SnGeTe2 (#43), neutral point defect v_Ge, relative to the pure elements, supercell of 32 atoms
functional: MACE-MPA-0 (machine-learned potential)
formation energy: 0.11 eV

Sn2Al3CoLa3(10-10) slab (#189), 6.4-Å-thick slab
functional: DFT-HSE06
calculated band gap: 0.00 eV

BaTaRuAs2 (I-4m2), Ge substituting for As, 1 in 10
functional: DFT-PBEsol
density of states within about 0.4 eV of the Fermi level: 0.522 states/eV per atom

Ta3In (Pm-3n)
functional: HISS
density of states within about 0.4 eV of the Fermi level: 0.993 states/eV per atom